First-principles data

a-InGaZnO₄ model prepared by cooling at 3 K/ps, Ga atom (bonded to 4 O; 3.89 Å from the defect) at interstitial H (charge -1; as H on metal; nearest metals Zn at 1.5 Å, Ga at 2.5 Å, Ga at 2.7 Å, In at 2.9 Å and Ga at 3.0 Å) | r2SCAN (remark: such values missed their lab check; a learned potential made the glass; usually not the lowest form at this charge; includes a lasting rearrangement of the glass) | ⁷¹Ga quadrupole coupling C_Q (eQV_zz/h): -17.2 MHz | EFG asymmetry parameter η: 0.66